DFT results

Task: estimate the r²SCAN shifted to the HSE06 gap result for ZrS (I41md).
Answer: theoretical absorption onset relative to the band gap 0.11 eV, E_onset (direct absorption, α = 10/μm) 1.05 eV, α_dir(589 nm) 59 per μm and limiting efficiency of a 0.5-micrometre-thick solar cell based on the direct absorption spectrum 6.9 %

Q: What does r²SCAN shifted to the HSE06 gap give for rhombohedral AgAsO₃ (R-3)?
A: The theoretical absorption onset relative to the band gap is 0.75 eV, the E_onset (direct absorption, α = 10/μm) is 4.53 eV, the α_dir(589 nm) is 0.00 per μm and the limiting efficiency of a 0.5-micrometre-thick solar cell based on the direct absorption spectrum is 8.5 %.